DFT results

Cd substituting for Ga (site 2 of 5) in Ba2CuGa7 (Cmm2) (1 in 21) was studied in AM05 (remark: doubtful), where its mean density of states in a window of roughly ±0.4 eV centred on EF equals 0.362 states/eV per atom. Within mBEEF, a neutral La vacancy (V_La) (next to 2 N) in La4NP2Bi (Cmcm) (pure-element reservoirs, 32-atom supercell) (remark: doubtful: it includes the strain energy of another functional's geometry) is found to have a ΔEf of 5.5 eV. The (010) surface of Sr2Ga2Ge (C2/m) (8.4 Å film) was studied in r2SCAN, where its mean density of states in a window of roughly ±0.2 eV centred on EF equals 0.605 states/eV per atom. Within HSE06, a Cd atom occupying an Ag lattice site (Cd_Ag) (3-fold site) in Ca2RuAg3O6 (C2/m) (on 1 of 9 sublattice sites) (remark: not the ground state; doubtful: the k-mesh, or the interpolation on it, may be too coarse) is found to have a calculated widest band gap in the vicinity of the Fermi level of 0.860 eV and a calculated occupied-unoccupied gap of 0.134 eV. DyCuSn (P63mc) was studied in r2SCAN, where its total magnetic moment per atom equals 1.6 μ_B/atom. Within r2SCAN, the (100) surface of Pd4Au4Ag (I4/mmm) (8.4 Å film) is found to have a mean NN distance of 2.770 Å, a slab thickness between the outermost nuclei of 7.039 Å and a shortest interatomic distance of 2.707 Å. Zr3Te2 (I4/mmm) was studied in mBEEF, where its mean density of states in a window of roughly ±0.4 eV centred on EF equals 0.669 states/eV per atom. The neutral La self-interstitial (La_i) in Mg3La4Ag (P4/mmm) (supercell of 32 atoms) was studied in HISS, where its mean density of states in a window of roughly ±0.4 eV centred on EF equals 0.720 states/eV per atom.